Calculated properties

| Compound | Symmetry | Theory | Calculated direct gap Eg,dir [eV] |
|---|---|---|---|
| rhombohedral KHCl2 | R-3m | WC | 5.646 |